First-principles data

| Formula | Symmetry | Case | Method | Surface energy per unit area [J m-2] |
|---|---|---|---|---|
| (100)-oriented HfTiO<sub>4</sub> surface | C2/m | 10.0 Å film | PET-OMAD-S (machine-learned potential) | 1.25 |
| NaMgF3 | Pnma | (001) surface, 5.3 Å film | PET-OMat-S (machine-learned potential) | 0.59 |